First-principles data

formula	symmetry	system	theory	remark	result
the gas-phase oxygen transfer IrCl(CO)3 + N2O → IrOCl(CO)3 + N2	-	-	ωB97X-D3(BJ)	a species has a lower, rearranged form	reaction entropy at 298 K and 1 bar -2.3 J/(mol K); zero-point contribution to the reaction enthalpy -7.5 kJ/mol
step in which adsorbed cyclo[C(CH₃)CH₂CH₂CH₂CH₂] gives up H to the Al-terminated ZrAl₃(110) surface of the D0_23 phase, leaving cyclo[C(CH₃)CH₂CH₂CH₂CH]*	-	-	RPBE//rev-vdW-DF2	-	activation barrier from the adsorbed reactant 1.13 eV
H₂O(ads) → OH(ads) + H(ads) on acetylacetonate-covered Ir(211) (1.6 ligands/nm²)	-	1.82 nm² cell, acac: acetylacetonate	optB88-vdW//rev-vdW-DF2	the same calculation in rev-vdW-DF2 missed its lab check on clean surfaces' barriers; the layer rearranges into a lower form than its reference; the layer has a lower arrangement that the search missed; counts from the reactant's rearranged layer; the top may be too high, as its layer is in a higher form than the reactant's; the search may have missed a lower arrangement of the layer	activation barrier from the adsorbed reactant 0.80 eV
La₂O₃(0001) (hexagonal, hydroxylated, 10.0 OH/nm²)	-	band of the antisymmetric La-O stretch of OH bonded to three La (mixed with the bend of OH bonded to three La; 4 modes per cell), 1.2 nm² cell	r2SCAN+rVV10	one of several forms of this termination; less sure, as it couples to atoms that were held	share of the named motion in the band 51 %
ZrPbO₃	Pbam, No. 55	Re_Pb, on the 4h site with 8 O neighbours at a mean 2.73 Å	r2SCAN with HSE06 band edges	spin-orbit coupling matters here, and is left out; less sure for a partly filled d or f shell; an unsure finite-size correction; the host's gap is unsure	transition level above valence band (+5/+4) 1.25 eV; transition level below conduction band (+5/+4) 2.61 eV
decomposition step of surface-bound cyclic CH₂CH₂CH₂CH₂CH₂ to cyclic CH₂CH₂CH₂CH₂CH plus adsorbed H on Si/Ti-terminated Ti₅Si₃(0001)	-	-	optB88-vdW//rev-vdW-DF2	not checked against measurements; the program warned about an electronic state	reaction energy (each species adsorbed separately) -1.93 eV
fluorinated α-Al2O3(0001), with 15.3 F per nm²	-	ligand transfer F* + TiCl4 → Cl* + TiFCl3, which hands Cl to a top Al atom (originally bonded to 3 O and 3 F; already with 1 Cl in place of as many F), 1.37 nm² cell	RPBE//r2SCAN+rVV10	r2SCAN+rVV10 missed its lab check on barriers; a higher saddle may lie on the way; a surface atom is also pulled from its site	activation barrier (from the adsorbed state) 1.09 eV; transition-state energy (relative to the separated reactants) 1.31 eV; reverse barrier (from the adsorbed products) -0.27 eV
MgZnO₂ (Pmc21) with 6.25% of the Mg sites occupied by W (1.3×10²¹ cm⁻³)	-	ordered alloy, periodic array of neutral dopants, at the undoped r2SCAN lattice, site symmetry m, no spin-orbit coupling	TASK on r2SCAN geometries	not checked against measurements; another form is close in energy, and other methods may prefer it	calculated mean energy of the second-lowest majority-spin impurity band in the gap (above the valence band edge) 2.89 eV; calculated bottom of the second-lowest majority-spin impurity band in the gap (above the valence band edge) 2.89 eV; calculated top of the second-lowest majority-spin impurity band in the gap (above the valence band edge) 2.90 eV; filling of the second-lowest majority-spin impurity band in the gap 100 %; share on W of the second-lowest majority-spin impurity band in the gap 70 %; share on W's neighbors of the second-lowest majority-spin impurity band in the gap 22 %
wurtzite GaN	-	(V_N–P_N) defect complex, net spin 0 μB at charge +1 and 1 μB at charge 0, in a metastable form at charge +1	DD-r2SCAN	-	transition level above valence band (+1/0) 2.88 eV; transition level below conduction band (+1/0) 0.81 eV
otherwise hydrogen-terminated Si(001)-2×1 surface	-	reaction GeH3SiH3(g) → GeH3* + SiH3* (dissociative adsorption) at the two atoms of one dimer (bare Si and bare Si), 2.36 nm² cell	transition-state theory on HSE06-D3(BJ)//r2SCAN+rVV10 with a ωB97M-V cluster correction	r2SCAN+rVV10 missed its lab check on barriers; a lower path may exist	log10 of the rate constant of crossing the barrier in s⁻¹ (from the adsorbed state, 800 °C) 7.4; log10 of the rate constant of crossing the barrier in s⁻¹ (from the adsorbed state, 1000 °C) 8.2
layered hexagonal (held flat) AlN with Mg on 37.5% of the cation sites and W on 12.5% of the cation sites	-	stress-free, one quasi-random Al24Mg18W6N48 cell	HSE06 on r2SCAN+rVV10 geometries	this method missed its lab check; a structure wasn't relaxed in its final electronic state; a structure has almost no gap, so the k-mesh may be too coarse	calculated band gap (counting any defect levels) 0.0 eV
aqueous InCl₂(H₂O)-OIn(OH)₂(H₂O) + HF + H₃O⁺ reaction (In–O cleavage, In₂O₃ cluster model)	-	3 further explicit waters, etchant at 1 mol/L, its parts already together, a path on which the metal first binds the new group	r2SCAN-D4/SMD//B3LYP-D4	this method missed its lab check; includes the metal's uptake of water; the metal may hold too few waters; forms with a further bridge, which can be much lower, were left out	Gibbs energy of the first transition state relative to the separated reactants (In-F forms, 25 °C) -100.9 kJ/mol; Gibbs energy of the intermediate relative to the separated reactants (with the bond whole and a new group other than water on the metal, 25 °C) -129.6 kJ/mol; Gibbs energy of the second transition state relative to the separated reactants (In-O breaks, 25 °C) -89.2 kJ/mol; Gibbs energy of the product complex relative to the separated reactants (25 °C) -106.6 kJ/mol
surface reaction MoBr₄_ads → MoBr₃_ads + Br_ads on Mo(110) with 14.3 × 10¹⁴ cm⁻² of preadsorbed Al	-	1.12 nm² cell	RPBE//rev-vdW-DF2	it may split as it lands	activation barrier from the adsorbed reactant 0.13 eV
zinc-blende ZnSe	F4̄3m, No. 216	Si_Se, neutral, 2 unpaired electrons, 1e20 defects/cm³, 300 K, relaxation-time approximation	r2SCAN + T-matrix and Boltzmann transport	this method missed its lab check; leaves out scattering by the defect's spin or reorientation; rough, as its electronic state depends on the k-points	phonon frequency (below which 50% of the heat is carried) 1.9 THz; phonon mean free path (below which 50% of the heat is carried) 48 nm
pristine copper (111) surface	-	one impact of a neutral 25 eV Ne atom, incident along the normal, on a line that passes 0.71 Å from Cu at the top and 1.90 Å from Cu at the top, slab at 0 K, depths below the host's highest atom, negative above it	r2SCAN molecular dynamics	the pseudopotentials make the closest collision's repulsion too low; one trajectory, not a mean	depth of the projectile (at 0.8 fs) -3.42 Å; depth of the projectile (at 5 fs) -2.77 Å; depth of the projectile (at 9.3 fs) -2.12 Å; depth of the projectile (at 13.6 fs) -1.47 Å; depth of the projectile (at 18.7 fs) -0.86 Å; depth of the projectile (at 19.9 fs) -0.79 Å
loss of H⁺ from [Mg(H₃SiO₄)(H₂O)₅]⁺ to give [Mg(H₃SiO₄)(OH)(H₂O)₄] in water	-	ligand, in any protonation state: silicate	ωB97M-V/SMD//B3LYP-D4 with no outer waters and a literature proton hydration energy	this method missed its lab check; the method's mean absolute error on like measurements is 4.1 log units	pKa at 25 °C 11.4; standard Gibbs energy of reaction at 25 °C 65.2 kJ/mol
zinc-blende AlP	F-43m	interstitial H, charge -1, no free-carrier scattering, 1e20 defects/cm³	r2SCAN + T-matrix and Boltzmann transport	this method missed its lab check on dopants that give free carriers; the defect's scattering is probably a little low	mean phonon-defect scattering rate from the force-constant change alone (1 THz) 0.26 ns⁻¹; mean phonon-defect scattering rate from the force-constant change alone (1.5 THz) 2.5 ns⁻¹; mean phonon-defect scattering rate from the force-constant change alone (2 THz) 58 ns⁻¹; mean phonon-defect scattering rate from the force-constant change alone (3 THz) 88 ns⁻¹; mean phonon-defect scattering rate from the force-constant change alone (4 THz) 90 ns⁻¹; mean phonon-defect scattering rate from the force-constant change alone (6 THz) 45 ns⁻¹
Al6 cluster adsorbed on clean TaC(100)	-	unreacted with the surface	PBEsol	the same calculation in r2SCAN+rVV10 missed its lab check	energy of the heaped or upright form less the flat-lying form 0.16 eV
anatase (TiO₂)	-	Co_Ti, net spin 4 μB at charge -1 and 3 μB at charge -2	r2SCAN	this method missed its lab check	transition level above valence band (-1/-2) 1.85 eV; transition level below conduction band (-1/-2) 0.67 eV
hydrogen-terminated InN(0001̄) surface	-	reaction SiH4(g) + H* → SiH3* + H2(g) (exchange with a surface group; the molecule's H atom bonds to the surface group's H atom, and the rest of the molecule stays on the surface) at a surface N atom, H on three top atoms in four, 1.30 nm² cell	transition-state theory on rev-vdW-DF2//r2SCAN+rVV10	not checked against measurements	log10 of the rate of crossing the barrier in s⁻¹ (from the gas at 1 Torr, per free site, 400 °C) 1.4; log10 of the rate of crossing the barrier in s⁻¹ (from the gas at 1 Torr, per free site, 550 °C) 1.7; log10 of the rate of crossing the barrier in s⁻¹ (from the gas at 1 Torr, per free site, 700 °C) 1.9; log10 of the rate constant of crossing the barrier in s⁻¹ (from the adsorbed state, 400 °C) 9.4; log10 of the rate constant of crossing the barrier in s⁻¹ (from the adsorbed state, 550 °C) 10.1; log10 of the rate constant of crossing the barrier in s⁻¹ (from the adsorbed state, 700 °C) 10.7
the reaction Rh(CH2CHCH2)3* → Rh(CH2CHCH2)2* + CH2CHCH2* on Rh(211) precovered with 7.9 NH per nm²	-	1.78 nm² cell	harmonic transition-state theory on rev-vdW-DF2	this method missed its lab check on clean surfaces' barriers; an adsorbed state may be short-lived; may be too fast, as any rise to the separated fragments isn't counted	log10 of the forward rate constant in s⁻¹ (200 °C) 11.4; log10 of the forward rate constant in s⁻¹ (300 °C) 11.7; log10 of the forward rate constant in s⁻¹ (400 °C) 11.9
an extra Mo atom in amorphous La2Si2O7	-	charge +3, Fermi level at mid-gap, mean over cells' lowest sites	DD-PBE0 on r2SCAN geometries	not checked against measurements; a learned potential made the glass	solution energy (against a free Mo atom) -5.27 eV
isolated slab of 6 cation layers cleaved from bulk rutile SnO₂ (P42/mnm) along the (110) plane	-	2×1 cell, bare, doped with 2 In for Sn and 1 O vacancy per 43 Å² cell, dopants in the outermost cation layer	r2SCAN+rVV10	not checked against measurements	solution energy (taking up bixbyite In2O3 and giving off rutile SnO2) 0.027 eV per In; change on doping in the vacuum-level step (face near the dopants minus far face) -0.83 eV
O vacancy carrying 2 added H near the interface of an Al₂O₃ layer on As-terminated GaAs(001)	-	1.8 Å into the amorphous Al2O3 from interface 1, the upper As-terminated (001) face of GaAs against Al2O3	r2SCAN	one site in one model; not checked against measurements	binding energy (positive if bound) relative to 2 separate atoms of interstitial H 4.4 Å into the amorphous Al2O3 (Fermi level at the VBM of GaAs) 1.11 eV; binding energy (positive if bound) relative to 2 separate atoms of interstitial H 4.4 Å into the amorphous Al2O3 (Fermi level at mid-gap of GaAs) 0.26 eV; binding energy (positive if bound) relative to 2 separate atoms of interstitial H 4.4 Å into the amorphous Al2O3 (Fermi level at the CBM of GaAs) -0.59 eV